{"formula": "Na₃UCl₇", "sg": "P1", "xc": "HSE06", "calculated band gap [eV]": 3.2}
{"formula": "PrCr₂Al₂₀", "sg": "Fd3̄m", "xc": "r²SCAN", "unscreened plasma frequency [eV]": 3.06, "v_F,rms [×10⁵ m/s]": 3.88, "electrical resistivity times electron MFP [×10⁻¹⁶ Ω m²]": 23.0, "spin polarization of the current [%]": -10}
{"formula": "Cs₃MnCl₇", "sg": "P4/mbm", "xc": "r2SCAN+U+rVV10", "mean local plus induced spin moment per Mn atom [μ_B]": 3}
{"formula": "Ti₅W", "sg": "P6̄2m", "xc": "r²SCAN", "ε_2^inter(3 eV)": 17, "ε_2^inter(5 eV)": 9.2}
{"formula": "CoIr₂Ga₃", "sg": "P4/mmm", "xc": "r²SCAN", "Co 3d contribution to N(E_F) in states per eV per Co atom": 0.39, "Ir 5d contribution to N(E_F) in states per eV per Ir atom": 0.23, "Ga 4s contribution to N(E_F) in states per eV per Ga atom": 0.041, "Ga 4p contribution to N(E_F) in states per eV per Ga atom": 0.10}
{"formula": "Ba₂Ca", "sg": "R3̄m", "xc": "r²SCAN", "ρ × λ (worst axis) [×10⁻¹⁶ Ω m²]": 120}
{"formula": "MgZr₂F₁₀", "sg": "C2/c", "xc": "r2SCAN shifted to the HSE06 gap", "refractive index n at 3° from [100] (λ = 589 nm)": 1.50, "refractive index at 589 nm nearly normal to the ab plane": 1.51, "refractive index along the b axis at 589 nm": 1.53}
{"formula": "Mg14CrAl", "sg": "Amm2", "xc": "r²SCAN", "first-neighbor distance r(Mg–Al) [Å]": 3.04, "first-neighbor distance r(Mg–Cr) [Å]": 3.04, "minimum Mg–Mg interatomic distance [Å]": 3.07}